DFT (r2SCAN) gives TaMoRh8 (Cmmm) (+1% biaxial strain in the (001) plane) an atomic volume of 14.4 A^3/atom.

TASK predicts that Co5Pd3 (Pmm2) has a magnetic moment of 1.36 μB per atom.

DFT (r2SCAN) predicts that W5Ge (Cmmm, no. 65) has a calculated density of 17.54 g cm⁻³, a mean nearest-neighbour distance of 2.722 angstrom, an a-axis lattice constant of 4.389 angstrom, a b lattice parameter of 13.29 angstrom, a c lattice constant of 3.219 angstrom and a mean first-shell distance at the W site of 2.889 angstrom.

SOGGA predicts that Pb2SnS3 (Immm, no. 71) (starting from the Immm structure) has an atomic volume of 24.6 A^3/atom.

hybrid DFT (HSE06) predicts that SnGe2C3Si2 (P1, no. 1) has a calculated minimum vertical band gap of 0.615 eV.

HSE06+D3(BJ) gives TiSn4S4Se6 (P3m1) a calculated band-gap energy of 0.98 eV.

DFT (PBEsol) gives U2CoPtSn (Pmc21, no. 26) an a-axis lattice constant of 3.341 angstrom, a b lattice parameter of 7.457 angstrom, a c lattice constant of 7.685 angstrom, a calculated density of 14.72 g cm⁻³ and a mean nearest-neighbour distance of 2.683 angstrom.

rVV10 predicts that C6H3I2NSe3 (P-1, no. 2) (uniaxial strain ∥ [010]: +1.5%) has a calculated band-gap energy of 0.28 eV.

TASK predicts that KCaHgSb (P-43m, no. 215) (constrained to the KBaHgSb lattice) (remark: doubtful) has a reciprocal of the direction-averaged inverse hole effective mass of 1.320 mₑ.

MACE-MPA-0 (machine-learned potential) gives BaY2FeO6 (R-3, no. 148) a lowest ω_opt(Γ) (< 0 if imaginary) of 49.77 cm^-1.

HSE06+D3(BJ) predicts that C8H9NSe (P-1, no. 2) (at p = 1.5 GPa) has an atomic volume of 9.3 A^3/atom.

hybrid DFT (HSE06) predicts that SrCd2F6 (C2/m, no. 12) has an a-axis lattice constant of 11.57 angstrom, a b lattice parameter of 4.209 angstrom, a c lattice constant of 7.630 angstrom, a calculated density of 4.467 g cm⁻³, a mean nearest-neighbour distance of 2.230 angstrom and a conventional unit cell angle β of 121.4 deg.

DFT (r2SCAN) predicts that WPt5 (P4/mmm, no. 123) (at p = 8 GPa) has an a-axis lattice constant of 2.738 angstrom, a c lattice constant of 11.97 angstrom, a calculated density of 21.45 g cm⁻³, a mean nearest-neighbour distance of 2.731 angstrom, a d_min(Pt–first shell) of 2.724 angstrom and a d_max from Pt to its first coordination shell of 2.838 angstrom.

rVV10 predicts that Fe3GeTe2 (P63/mmc, no. 194) has an atomic volume of 19.9 A^3/atom.

DFT (PBEsol) predicts that Ba3FeSn2O9 (P-3m1, no. 164) (at p = 5 GPa) has an atomic volume of 13.0 A^3/atom.

PET-MAD-S 1.6 (machine-learned potential) predicts that RbAgC2 (P42/mmc, no. 131) has a compression modulus of 26 GPa.

hybrid DFT (HSE06) gives Co (Fm-3m) (spins parallel) a magnetic moment of 1.84 μB per atom. When Co (close-packed cubic, Fm-3m) is measured, the saturation moment per atom is 1.7 μB.

DFT (r2SCAN) predicts that HfTi3O8 (Immm, no. 71) has a ΔHf of -3.41 eV atom⁻¹.

hybrid DFT (HSE06) gives Ag4Ge2S4TeSe (Cm) (+2% biaxial strain in the (001) plane, other dimensions held) a calculated band-gap energy of 1.38 eV.

DFT-LDA predicts that Zn2SbTi3O8 (R-3m) (+1% biaxial strain in the (10-10) plane) has a N(E) within ~0.4 eV of EF of 0.359 states/eV per atom.

SCAN+rVV10 predicts that Te3As4 (R-3m, no. 166) ((0001) biaxial strain, ε = -1.2%) has an atomic volume of 24.7 A^3/atom.

DFT-LDA predicts that 3C-Ag ((111) biaxial strain, ε = +0.75%) (remark: doubtful: the k-mesh, or the interpolation on it, may be too coarse) has a strain-induced change in total energy of 1.247 meV/atom and a half-trace of the in-plane stress tensor (compression negative) of 1.630 GPa.

hybrid DFT (HSE06) gives Na2AuCoO4 (Pm, no. 6) a calculated band-gap energy of 3.57 eV.

hybrid DFT (HSE06) predicts that Fe2Co5Ni (I4/mmm, no. 139) has a magnetic moment of 2.10 μB per atom.